DFT-HSE06 run on RbCsMgBr3Cl (Imm2, #44) (remark: doubtful: it includes the strain energy of another functional's geometry) finished: formation energy referenced to the I4mm phases of RbCsMgCl4 and RbCsMgBr4 = -5.940 meV/atom